Calculated properties

According to r2SCAN, CeNa2Rb2O4 [C2/m] has a formation enthalpy of -2.17 eV per atom. According to r2SCAN, InY3S6 [Cmc2_1] has an elastic constant C11 of 136 GPa, an elastic constant C12 of 34.1 GPa, an elastic constant C13 of 41.4 GPa, an elastic constant C22 of 111 GPa, an elastic constant C23 of 35.1 GPa and an elastic constant C33 of 143 GPa. At the r2SCAN level, Sr2Pt2GaSn3 [Cm] (remark: metallic, and in good metals electrons carry most of the heat) shows a B/G of 2.16, a vl of 3.39 km/s, a transverse sound velocity of 1.82 km/s, an average elastic wave velocity vm of 2.03 km/s, a θD of 209 K and a minimum phonon thermal conductivity of 0.47 W/mK. At the r²SCAN+rVV10 level, C11H8N3NiS4 [P-1] shows an average volume per atom of 13.1 Å³/atom. At the r2SCAN level, FeTaHf [I4mm] shows a magnitude of the Ta quadrupole coupling constant of 884 MHz, a highest zero-field quadrupole resonance frequency of the Ta nuclei of 189 MHz, a Vzz(Fe) of -1.18 ×10²¹ V/m² and a (Vxx − Vyy)/Vzz at the Fe site of 0.00. At the r2SCAN level, Pd2Hf2Ge [P4/mbm] shows a DOS at EF with SOC of 0.34 per eV per atom. At the r2SCAN level, Ni12Tb2As7 [P-6] shows a nearest-neighbour Ni–As distance of 2.24 Å and a nearest-neighbour Tb–As distance of 2.96 Å. At the r2SCAN level, rooseveltite (BiAsO4) shows a B/G of 2.08, a vl of 4.47 km/s, a transverse sound velocity of 2.42 km/s, an average elastic wave velocity vm of 2.70 km/s, a θD of 338 K and a minimum phonon thermal conductivity of 0.91 W/mK. According to r2SCAN, In3PtY4 [P4/mmm] has a nearest-neighbour Y–Pt distance of 3.00 Å and a nearest-neighbour Y–In distance of 3.27 Å. According to r2SCAN, Ga2PtSc [Cmcm] has a formation enthalpy of -0.95 eV per atom. According to r2SCAN, Au6ScY5 [Immm] has a λ_dip (reflectance) of 440 nm and a dip reflectivity R_dip of 29 %. At the r²SCAN+U level, URb2Br4Cl2 [C2/m] shows a nearest-neighbour U–Cl distance of 2.59 Å, a nearest-neighbour U–Br distance of 2.80 Å and a nearest-neighbour Rb–Cl distance of 3.38 Å.